First-principles data

Calculations on Ag$_{9}$GaS$_{6}$ (P1, triclinic) with r2SCAN+SOC (remark: The undoped crystal's own electrons and holes change the coefficient by 10 μV/K or more up to 10¹⁹ per cm³ at 600 K and up to 10²⁰ at 900 K, and the second set's often at heavier doping and lower temperature too. Those values, of which some even have their sign reversed, hang on the gap, and on giving electrons and holes the same relaxation time. r2SCAN usually makes a gap too narrow. HSE06 gives these bands a gap of 0.89 eV) yield a S (undoped, τ ∝ 1/DOS, 300 K) of -573 uV/K, a S (undoped, τ ∝ 1/DOS, 600 K) of -265 uV/K and a S (undoped, τ ∝ 1/DOS, 900 K) of -168 uV/K.
With r2SCAN+SOC, we obtain for MgSnN2 (I-42d) a S (undoped, τ ∝ 1/DOS, 900 K) of -773 uV/K.
Calculations on PtAs$_{2}$ (Pa-3, cubic) with r2SCAN+SOC (remark: The undoped crystal's own electrons and holes change the coefficient by 10 μV/K or more up to 10¹⁹ per cm³ at 600 K and up to 10¹⁹ at 900 K, and the second set's often at heavier doping and lower temperature too. Those values hang on the gap, and on giving electrons and holes the same relaxation time. r2SCAN usually makes a gap too narrow. HSE06 gives these bands a gap of 0.64 eV) yield a S (undoped, τ ∝ 1/DOS, 300 K) of -560 uV/K, a S (undoped, τ ∝ 1/DOS, 600 K) of -293 uV/K and a S (undoped, τ ∝ 1/DOS, 900 K) of -197 uV/K.
With HSE06+SOC, we obtain for Sr$_{6}$SbP$_{3}$ (P2$_{1}$/m, monoclinic) a S (undoped, τ ∝ 1/DOS, 900 K) of -610 uV/K.
Calculations on La$_{5}$O$_{2}$NS$_{4}$ (C2/m, monoclinic) with r2SCAN+SOC yield a S (undoped, τ ∝ 1/DOS, 900 K) of 74 uV/K.
Calculations on ZrNiSi (Pnma, orthorhombic) with r2SCAN+SOC (remark: The undoped crystal's own electrons and holes change the coefficient by 10 μV/K or more up to 10²¹ per cm³ at 300 K, up to 10²¹ at 600 K and up to 10²¹ at 900 K, and the second set's often at heavier doping and lower temperature too. Those values, of which some even have their sign reversed, hang on the overlap, and on giving electrons and holes the same relaxation time. HSE06 gives these bands no gap) yield a S (undoped, τ ∝ 1/DOS, 300 K) of 20 uV/K, a S (undoped, τ ∝ 1/DOS, 600 K) of 2 uV/K and a S (undoped, τ ∝ 1/DOS, 900 K) of -12 uV/K.
With r2SCAN+SOC, we obtain for Ba$_{2}$YAg$_{5}$S$_{6}$ (C2/m, monoclinic) a S (undoped, τ ∝ 1/DOS, 900 K) of -787 uV/K.
Calculations on Cu$_{2}$SiSe$_{3}$ (Cc, monoclinic) with HSE06+SOC yield a S (undoped, τ ∝ 1/DOS, 900 K) of -744 uV/K.
With r2SCAN+SOC, we obtain for Sr$_{6}$Te$_{3}$SeS$_{2}$ (C2/m, monoclinic) a S (undoped, τ ∝ 1/DOS, 900 K) of -147 uV/K.
Calculations on rock-salt PbTe with HSE06+SOC yield a S (undoped, τ ∝ 1/DOS, 300 K) of -133 uV/K, a S (undoped, τ ∝ 1/DOS, 600 K) of -135 uV/K and a S (undoped, τ ∝ 1/DOS, 900 K) of -114 uV/K.
With r2SCAN+SOC, we obtain for Sb$_{2}$OSe$_{2}$ (C2/m, monoclinic) (remark: The undoped crystal's own electrons and holes change the coefficient by 10 μV/K or more up to 10¹⁹ per cm³ at 900 K, and the second set's often at heavier doping and lower temperature too. Those values, of which some even have their sign reversed, hang on the gap, and on giving electrons and holes the same relaxation time. r2SCAN usually makes a gap too narrow. HSE06 gives these bands a gap of 1.35 eV) a S (undoped, τ ∝ 1/DOS, 600 K) of -920 uV/K and a S (undoped, τ ∝ 1/DOS, 900 K) of -653 uV/K.
With r2SCAN+SOC, we obtain for Pb$_{2}$Bi$_{2}$Se$_{5}$ (P-3m1, trigonal) (remark: The undoped crystal's own electrons and holes change the coefficient by 10 μV/K or more up to 10¹⁸ per cm³ at 300 K, up to 10¹⁹ at 600 K and up to 10²⁰ at 900 K, and the second set's often at heavier doping and lower temperature too. Those values hang on the gap, and on giving electrons and holes the same relaxation time. r2SCAN usually makes a gap too narrow. HSE06 gives these bands a gap of 0.30 eV) a S (undoped, τ ∝ 1/DOS, 300 K) of -197 uV/K, a S (undoped, τ ∝ 1/DOS, 600 K) of -138 uV/K and a S (undoped, τ ∝ 1/DOS, 900 K) of -100 uV/K.